Computed values

Q: What does r2SCAN give for Y2Mg2Ru [I4/mmm]?
A: The net magnetic moment μ is 0.00 μB per atom.

Task: estimate the PBEsol result for the CrTaN2(21-30) surface [P63/mmc].
Answer: surface formation energy 2.65 J m-2

Task: estimate the r2SCAN+rVV10 result for Sm12Ni27Sb20 [Pmm2].
Answer: formation enthalpy -0.68 eV/atom

Q: What does LDA give for Ba3P [C2/m]?
A: The bulk modulus B_0 is 12 GPa.